Calculated properties

PET-OMAD-S (machine-learned potential) predicts that HfRuIrAl (F4̄3m, cubic) has a bulk modulus of 218 GPa.

DD-r2SCANH predicts that baddeleyite-type TaNO (+2% (001) biaxial strain, out-of-plane dimension fixed) has a calculated bandgap of 3.2 eV. Experiment gives unstrained TaNO (P21/c) a band gap of 2.5 eV.